Calculated properties

LDA predicts that Cd-substituted wurtzite ZnO (8.33% cation-site substitution) ((0001) film at +2% biaxial strain, one quasi-random Zn44Cd4O48 cell, single domain) (remark: not checked against measurements) has a C$_{11}$ of 208 GPa, a C$_{12}$ of 126 GPa, a C$_{13}$ of 113 GPa, a C$_{33}$ of 184 GPa and a C$_{44}$ of 39 GPa. r2SCAN+rVV10 gives Pca2₁ Hf$_{0.75}$Zr$_{0.25}$O$_{2}$ with 3.12% Si on the cation sites (stress-free, one quasi-random Hf23Zr8SiO64 cell, single domain, axis 1 the long one and 3 along the polarization as counted from fluorite) (remark: not checked against measurements) a C$_{11}$ of 342 GPa, a C$_{22}$ of 380 GPa, a C$_{33}$ of 391 GPa, a C$_{23}$ of 128 GPa, a C$_{13}$ of 100 GPa and a C$_{12}$ of 122 GPa. HSE06 predicts that Pca2₁ Hf$_{0.5}$Zr$_{0.5}$O$_{2}$ with La on 6.25% and W on 3.12% of the cation sites (stress-free, one quasi-random Zr15Hf14La2WO64 cell, single domain, axis 1 the long one and 3 along the polarization as counted from fluorite) (remark: not checked against measurements) has a C$_{11}$ of 238 GPa, a C$_{22}$ of 369 GPa, a C$_{33}$ of 367 GPa, a C$_{23}$ of 115 GPa, a C$_{13}$ of 64 GPa and a C$_{12}$ of 89 GPa. r²SCAN gives polar orthorhombic (Pca21) Hf0.5Zr0.5O2 with La on 9.38% of the cation sites and V on 9.38% of the cation sites (stress-free, one quasi-random Hf13Zr13La3V3O64 cell, single domain, axis 1 the long one and 3 along the polarization as counted from fluorite) (remark: not checked against measurements; the polar phase is strongly distorted) a C$_{11}$ of 140 GPa, a C$_{22}$ of 269 GPa, a C$_{33}$ of 276 GPa, a C$_{23}$ of 81 GPa, a C$_{13}$ of 17 GPa and a C$_{12}$ of 43 GPa. LDA predicts that Pca2₁ HfO$_{2}$ with Y on 6.25% and Mo on 3.12% of the cation sites (stress-free, one quasi-random Hf29Y2MoO64 cell, single domain, axis 1 the long one and 3 along the polarization as counted from fluorite) (remark: not checked against measurements) has a C$_{11}$ of 406 GPa, a C$_{22}$ of 401 GPa, a C$_{33}$ of 387 GPa, a C$_{23}$ of 136 GPa, a C$_{13}$ of 130 GPa and a C$_{12}$ of 163 GPa. r2SCAN+rVV10 gives HfO$_{2}$ (polar orthorhombic, Pca2_1) with Ca on 3.12% of cation sites and O-site vacancies of which 1.56% of O sites are compensating and 3.12% uncompensated (stress-free, one quasi-random Hf31CaO61 cell, single domain, axis 1 the long one and 3 along the polarization as counted from fluorite) (remark: not checked against measurements) a C$_{11}$ of 379 GPa, a C$_{22}$ of 384 GPa, a C$_{33}$ of 377 GPa, a C$_{23}$ of 129 GPa, a C$_{13}$ of 118 GPa and a C$_{12}$ of 151 GPa. HSE06 gives wurtzite GaN with Nd on 33.3% of the cation sites (stress-free, one quasi-random Ga32Nd16N48 cell, single domain) (remark: not checked against measurements) a C$_{11}$ of 206 GPa, a C$_{12}$ of 109 GPa, a C$_{13}$ of 107 GPa, a C$_{33}$ of 223 GPa and a C$_{44}$ of 50 GPa. r2SCAN+rVV10 predicts that Pca2₁ Hf$_{0.5}$Zr$_{0.5}$O$_{2}$ with Ge on 6.25% and Ce on 6.25% of the cation sites (stress-free, one quasi-random Hf14Zr14Ge2Ce2O64 cell, single domain, axis 1 the long one and 3 along the polarization as counted from fluorite) (remark: not checked against measurements) has a C$_{11}$ of 304 GPa, a C$_{22}$ of 375 GPa, a C$_{33}$ of 378 GPa, a C$_{23}$ of 134 GPa, a C$_{13}$ of 103 GPa and a C$_{12}$ of 119 GPa. r2SCAN+rVV10 predicts that HfO$_{2}$:La (Pca2₁, 6.25% cation-site substitution, 1.56% of O sites vacant for charge balance) ((111) film at +3% biaxial strain, one quasi-random Hf30La2O63 cell, single domain, axis 1 the long one and 3 along the polarization as counted from fluorite) (remark: not checked against measurements) has a C$_{11}$ of 167 GPa, a C$_{22}$ of 323 GPa, a C$_{33}$ of 334 GPa, a C$_{23}$ of 85 GPa, a C$_{13}$ of 26 GPa and a C$_{12}$ of 40 GPa. LDA gives Pca2₁ HfO$_{2}$ with Mg on 3.12% and Mo on 3.12% of the cation sites (stress-free, one quasi-random Hf30MgMoO64 cell, single domain, axis 1 the long one and 3 along the polarization as counted from fluorite) (remark: not checked against measurements) a C$_{11}$ of 407 GPa, a C$_{22}$ of 404 GPa, a C$_{33}$ of 391 GPa, a C$_{23}$ of 135 GPa, a C$_{13}$ of 126 GPa and a C$_{12}$ of 161 GPa. r²SCAN gives wurtzite GaN with 4.17% Be and 4.17% Zr on the cation sublattice (stress-free, one quasi-random Ga44Be2Zr2N48 cell, single domain) (remark: not checked against measurements) a C$_{11}$ of 345 GPa, a C$_{12}$ of 131 GPa, a C$_{13}$ of 100 GPa, a C$_{33}$ of 373 GPa and a C$_{44}$ of 93 GPa.